DFT results

Formula, System, Method, Remark, Result
a-InGaZnO4 (cooling rate 3 K/ps), "O atom (bonded to 2 In and 2 Zn; 2.80 Å from the defect) at an O vacancy holding two H (charge 0; as two H on metals; the missing O was bonded to 2 In and 1 Zn; nearest metals In at 2.0 Å, In at 2.1 Å, Zn at 2.2 Å, Ga at 2.9 Å and Zn at 3.3 Å)", DFT (r2SCAN), such values missed their lab check; a learned potential made the glass, quadrupole coupling C_Q of ¹⁷O -2.68 MHz; field-gradient asymmetry η 0.66
amorphous In2O3, "O atom (bonded to 4 In; 3.80 Å from the defect) at interstitial H (charge -1; as H on metal; nearest metals In at 2.0 Å, In at 2.0 Å, In at 2.6 Å, In at 2.8 Å and In at 3.4 Å)", DFT (r2SCAN), such values missed their lab check; a learned potential made the glass; usually not the lowest form at this charge, quadrupole coupling C_Q of ¹⁷O 2.78 MHz; field-gradient asymmetry η 0.88
amorphous In-Ga-Zn oxide (In:Ga:Zn = 2:1:2), "O atom (bonded to 1 In, 1 Ga and 1 Zn; 3.47 Å from the defect) at interstitial H (charge -1; as a hydroxyl; nearest metals Zn at 2.3 Å, Ga at 2.5 Å, Ga at 2.5 Å, Zn at 2.6 Å and Zn at 2.8 Å)", HSE06 on r²SCAN geometries, "such values missed their lab check; a learned potential made the glass; metals trap two of the electrons, and in HSE06 such forms are almost never as stable as charge +1", quadrupole coupling C_Q of ¹⁷O 5.70 MHz
amorphous In-Ga-Zn oxide (In:Ga:Zn = 3:2:1), "O atom (bonded to 2 In and 1 Zn; 3.36 Å from the defect) at interstitial H (charge +1; as a hydroxyl; nearest metals Ga at 2.4 Å, Zn at 2.5 Å, Ga at 3.1 Å, In at 3.2 Å and Zn at 3.7 Å)", DFT (r2SCAN), such values missed their lab check; a learned potential made the glass, quadrupole coupling C_Q of ¹⁷O 2.56 MHz; field-gradient asymmetry η 0.15
a-InGaZnO (In:Ga:Zn = 10:1:1), "O atom (bonded to 3 In and 1 Zn; to 2 In and 1 Zn without the defect; 3.29 Å from the defect) at an O vacancy holding one H (charge +1; as H on metal; the missing O was bonded to 3 In and 1 Zn; nearest metals In at 2.1 Å, In at 2.2 Å, Zn at 2.4 Å, In at 2.8 Å and In at 3.4 Å)", DFT (r2SCAN), such values missed their lab check; a learned potential made the glass, quadrupole coupling C_Q of ¹⁷O 3.13 MHz; field-gradient asymmetry η 0.41
amorphous In-Ga-Zn oxide (In:Ga:Zn = 2:1:3), "O atom (bonded to 2 In and 2 Zn; 2.65 Å from the defect) at an O vacancy holding one H (charge -1; as H on metal; the missing O was bonded to 1 In, 1 Ga and 2 Zn; nearest metals In at 1.9 Å, Ga at 1.9 Å, Zn at 2.4 Å, Zn at 2.4 Å and Zn at 3.4 Å)", LAK on r²SCAN geometries, "such values missed their lab check; a learned potential made the glass; it may ionize in a larger cell; metals trap two of the electrons, and in HSE06 such forms are almost never as stable as charge +1", quadrupole coupling C_Q of ¹⁷O 2.33 MHz
amorphous In-Ga-O with In:Ga = 3:1, "O atom (bonded to 4 In; 2.90 Å from the defect) at interstitial H (charge +1; as a hydroxyl; nearest metals In at 2.6 Å, In at 2.6 Å, Ga at 2.8 Å, In at 2.8 Å and In at 3.2 Å)", LAK on r²SCAN geometries, such values missed their lab check; a learned potential made the glass; includes a lasting rearrangement of the glass, quadrupole coupling C_Q of ¹⁷O -2.89 MHz
amorphous Ga-Zn oxide (Ga:Zn = 1:5), "O atom (bonded to 4 Zn; 3.26 Å from the defect) at an O vacancy (charge +2; the missing O was bonded to 1 Ga and 3 Zn; nearest metals Zn at 2.3 Å, Zn at 2.4 Å, Ga at 2.7 Å, Zn at 2.7 Å and Zn at 3.2 Å)", HSE06 on r²SCAN geometries, such values missed their lab check; a learned potential made the glass, quadrupole coupling C_Q of ¹⁷O -1.90 MHz
a-InGaZnO (In:Ga:Zn = 1:1:2), "O atom (bonded to 1 In, 1 Ga and 1 Zn; 3.01 Å from the defect) at an O vacancy holding one H (charge -1; as H on metal; the missing O was bonded to 2 Ga and 1 Zn; nearest metals In at 1.8 Å, Zn at 2.1 Å, Ga at 2.7 Å, In at 3.0 Å and Ga at 3.1 Å)", HSE06 on r²SCAN geometries, "such values missed their lab check; a learned potential made the glass; it may ionize in a larger cell; metals trap two of the electrons, and in HSE06 such forms are almost never as stable as charge +1", quadrupole coupling C_Q of ¹⁷O 4.32 MHz
a-InGaZnO (In:Ga:Zn = 4:2:3), "O atom (bonded to 1 In and 2 Ga; 3.05 Å from the defect) at an O vacancy (charge 0; the missing O was bonded to 2 In and 2 Zn; nearest metals In at 1.7 Å, In at 2.2 Å, Zn at 2.2 Å, Zn at 2.6 Å and In at 3.4 Å)", LAK on r²SCAN geometries, such values missed their lab check; a learned potential made the glass, quadrupole coupling C_Q of ¹⁷O 5.25 MHz
amorphous Ga-Zn oxide (Ga:Zn = 1:1), "O atom (bonded to 4 Zn; 3.54 Å from the defect) at an O vacancy (charge +2; the missing O was bonded to 1 Ga and 2 Zn; nearest metals Ga at 1.8 Å, Zn at 2.1 Å, Zn at 2.2 Å, Ga at 3.2 Å and Zn at 3.5 Å)", HSE06 on r²SCAN geometries, such values missed their lab check; a learned potential made the glass, quadrupole coupling C_Q of ¹⁷O -2.29 MHz
amorphous Ga2O3, "O atom (bonded to 3 Ga; 2.92 Å from the defect) at an O vacancy (charge 0; the missing O was bonded to 3 Ga; nearest metals Ga at 1.2 Å, Ga at 1.9 Å, Ga at 2.5 Å, Ga at 3.3 Å and Ga at 3.4 Å)", DFT (r2SCAN), such values missed their lab check; a learned potential made the glass; includes a lasting rearrangement of the glass, quadrupole coupling C_Q of ¹⁷O 5.39 MHz; field-gradient asymmetry η 0.65